Simulation summary

1. NdNiGe in Pnma, neutral nickel vacancy defect: r²SCAN (remark: 4f moments left out) change in net magnetic moment per vacancy 0.00 Bohr magnetons